Simulation summary

## wurtzite ZnO(101̄0) hydroxylated to 3.0 terminal and 3.0 bridging OH plus 3.0 adsorbed H₂O per nm², surface Zn atom (bonded to 3 O, and to Cl of the adsorbate; 1.6 Å below the adsorbate-free surface's top heavy atom) beside reacted MoO2Cl2 (split into ClHMoO3 (with OH from the slab, with no bond to the surface) and Cl (on Zn)), adsorbed at a surface density of 0.75 × 10¹⁴ per cm²
r2SCAN on r2SCAN+rVV10 geometries results
remark: other products may be lower
ground-state q_Bader(Zn): 1.25 e
QTAIM charge of Zn in the presence of the core hole, including the hole's charge: 1.83 e